orthorhombic SiAs2, freestanding sheet, thickness 1 layer / HISS / E_vac − E_CBM: 3.56 eV
RuSe2 (space group Pa-3), (001) surface, 12.0 Å film / PBEsol / E_vac − E_CBM: 4.56 eV
Zn3Mg2Se2Te3 (space group No. 160), (11-20)-oriented surface, 6.4-Å-thick slab / LDA / E_vac − E_CBM: 3.61 eV
FrTlCl3 (space group Fm-3m), (110) surface, 7.8 Å film / HISS / E_vac − E_CBM: 4.01 eV
HfSeTe (space group No. 6), freestanding sheet, thickness 1 layer / HSE06+D3(BJ) (remark: doubtful) / E_vac − E_CBM: 4.74 eV
MgCd2S2Te (space group P3m1), (11-20) surface, 8.5 Å film / PBEsol / E_vac − E_CBM: 3.96 eV
HfP2O6F2 (space group No. 164), freestanding sheet, 2-layer / HISS+SOC / E_vac − E_CBM: 2.13 eV
TlLi2AsS4 (space group No. 121), (100)-oriented surface, 13.2-Å-thick slab / r²SCAN / E_vac − E_CBM: 4.33 eV
NaSr3Sb2H (space group Immm), (010) surface, 12.2 Å film / LDA / E_vac − E_CBM: 1.97 eV
Ba2GeNAs (space group No. 11), (010)-oriented surface, 10.4-Å-thick slab / HSE06 / E_vac − E_CBM: 2.37 eV
RaPo3 (space group No. 127), (100)-oriented surface, 16.5-Å-thick slab / BEEF-vdW / E_vac − E_CBM: 4.17 eV
MgCa4Te5 (space group No. 166), (11-20)-oriented surface, 8.8-Å-thick slab / r²SCAN / E_vac − E_CBM: 2.56 eV